First-principles data

Task: estimate the r2SCAN result for BaHfN$_2$ in P4/nmm.
Answer: formation energy per atom -1.58 eV per atom

Q: What does r2SCAN+SOC give for Sn4S7Te in R3m?
A: The formation energy per atom is -0.44 eV per atom.

Task: estimate the MACE-MPA-0 (machine-learned potential) result for CaGa$_2$As$_2$O$_7$ in R32.
Answer: formation energy per atom -1.97 eV per atom

Q: What does LDA give for La$_2$In$_3$GaAl$_4$ in Amm2?
A: The formation energy per atom is -0.35 eV per atom.